DFT results

Q: What does r²SCAN give for B on Al's site next to Si on Al's site in wurtzite AlN in P63mc (charge 0, C1 symmetry, atom: the defect's B, with 3 N as neighbours)?
A: The maximum eigenvalue of the atom's 3×3 on-site Hessian block (all other atoms frozen) is 20.4 eV/Å², the on-site force constant along the intermediate principal axis (all other atoms fixed) is 20.2 eV/Å² and the smallest eigenvalue of the on-site force-constant matrix with all other atoms held fixed is 13.0 eV/Å².